monoclinic Ge2BiSbTe5 in #8, (010) slab, 9.1 Å thick film by r2SCAN -> work function Φ 4.63 eV